First-principles data

| compound | system | method | remark | quadrupole coupling eQVzz/h of ⁹¹Zr [MHz] |
|---|---|---|---|---|
| monoclinic zirconia | substitutional Nb on the Zr site, charge -1, spin 1, about C1 symmetry, nucleus: Zr with 7 O at 2.07 to 2.26 Å, 3.43 Å from the atom with the most spin | r2SCAN on HSE06 geometries | not checked against measurements | -20.7 |